First-principles data

Mn2P2S3Te3, two-dimensional structure, strained +4% along both in-plane axes by PW91 => average DOS within approximately ±0.2 eV of the Fermi level 0.365 states/eV per atom, spin polarization around the Fermi energy 59.45 %, largest on-site spin moment 4.115 μ_B
VWGe2Si2 in P4/mmm, +2% biaxial strain in the (001) plane, other dimensions held by r2SCAN => average DOS within approximately ±0.2 eV of the Fermi level 0.340 states/eV per atom, strain energy 14.24 meV atom⁻¹, mean in-plane stress σ∥ (positive = tensile) 8.101 GPa
VWS2Se2, two-dimensional structure, in-plane uniaxial ε = +4%, ⊥ shortest lattice translation, other dimensions kept constant by PBEsol => average DOS within approximately ±0.2 eV of the Fermi level 0.540 states/eV per atom, strain energy 15.97 meV atom⁻¹, uniaxial stress (tension positive) 4.238 N/m
Hf2Sn2PI in #99 by LDA (remark: doubtful) => average DOS within approximately ±0.2 eV of the Fermi level 0.270 states/eV per atom
CoCu2 in #225 by PBE => average DOS within approximately ±0.2 eV of the Fermi level 1.521 states/eV per atom, spin polarization around the Fermi energy -76.19 %, VRH shear modulus G 4.19 GPa, E_Hill 12.40 GPa, elastic stiffness c11 106.7 GPa, elastic stiffness c12 104.2 GPa
YIn2GaAs4 in #25 by PBE => average DOS within approximately ±0.2 eV of the Fermi level 0.505 states/eV per atom
Ga3AlN2P2 in Cm, +0.75% shear strain between [010] and [100] by PBEsol => average DOS within approximately ±0.2 eV of the Fermi level 0.085 states/eV per atom, strain energy 0.126 meV atom⁻¹, τ 0.345 GPa
TiRu2Ag in #123 by PBE => average DOS within approximately ±0.2 eV of the Fermi level 1.163 states/eV per atom, avg. Fermi velocity vF 3.094 10⁵ m/s
Mg2Cd in #225 by PBE => average DOS within approximately ±0.2 eV of the Fermi level 0.480 states/eV per atom, avg. Fermi velocity vF 9.628 10⁵ m/s
TiN (titanium nitride), +1.8% [110]/[001] shear strain by revTPSS => average DOS within approximately ±0.2 eV of the Fermi level 0.410 states/eV per atom, avg. Fermi velocity vF 7.207 10⁵ m/s, strain energy 1.454 meV atom⁻¹, τ 2.751 GPa
GaAlNP in Pmm2, +2% biaxial strain in the (001) plane, other dimensions held by LDA (remark: doubtful) => average DOS within approximately ±0.2 eV of the Fermi level 0.030 states/eV per atom
TaNbAsP in #25, biaxially strained by +1.5% in the (001) plane, cell otherwise fixed by PBE (remark: doubtful) => average DOS within approximately ±0.2 eV of the Fermi level 0.108 states/eV per atom
MgFe2B2 in #139 by LDA (VWN) (remark: not the ground state) => average DOS within approximately ±0.2 eV of the Fermi level 0.526 states/eV per atom, spin polarization around the Fermi energy -52.98 %, largest on-site spin moment 1.192 μ_B
NiFe in #12 by rSCAN => average DOS within approximately ±0.2 eV of the Fermi level 0.799 states/eV per atom, avg. Fermi velocity vF 3.355 10⁵ m/s, spin polarization around the Fermi energy -66.37 %, largest on-site spin moment 2.908 μ_B [experiment: Fe0.5Ni0.5 (alloy, Fm-3m): ordered moment = 2.6 μB (for Fe, neutron diffraction and magnetometry)]
Be4CuZn in F-43m by PBE => average DOS within approximately ±0.2 eV of the Fermi level 0.153 states/eV per atom
IrPdNi2Si4 in #6 by PBE => average DOS within approximately ±0.2 eV of the Fermi level 0.258 states/eV per atom
Co4SiGe3 in #6 by rSCAN => average DOS within approximately ±0.2 eV of the Fermi level 0.700 states/eV per atom
NaMgNdHg in F-43m, -1% uniaxial strain along [001] by PBEsol (remark: not the ground state) => average DOS within approximately ±0.2 eV of the Fermi level 2.364 states/eV per atom, avg. Fermi velocity vF 1.225 10⁵ m/s, spin polarization around the Fermi energy 58.38 %, largest on-site spin moment 3.286 μ_B, strain energy 0.165 meV atom⁻¹, applied uniaxial stress (σ > 0 for tension) -0.173 GPa
PdCu3InBi in #187, under 4 GPa by BLYP (remark: doubtful) => average DOS within approximately ±0.2 eV of the Fermi level 0.308 states/eV per atom
NbTaO4 in Cm by PBE => average DOS within approximately ±0.2 eV of the Fermi level 0.543 states/eV per atom
MnFe6Pt in Cmmm, at 1.5 GPa by PW91 => average DOS within approximately ±0.2 eV of the Fermi level 0.878 states/eV per atom, spin polarization around the Fermi energy 14.15 %, largest on-site spin moment 2.603 μ_B
CrFeCoZn in #216 by LDA (remark: doubtful) => average DOS within approximately ±0.2 eV of the Fermi level 1.179 states/eV per atom, avg. Fermi velocity vF 1.727 10⁵ m/s, spin polarization around the Fermi energy -57.67 %
Hf4W in #164, under 0.5 GPa by PBEsol => average DOS within approximately ±0.2 eV of the Fermi level 0.941 states/eV per atom
Ni2Ge (dinickel germanide) in #194, under 9 GPa by vdW-DF => average DOS within approximately ±0.2 eV of the Fermi level 0.647 states/eV per atom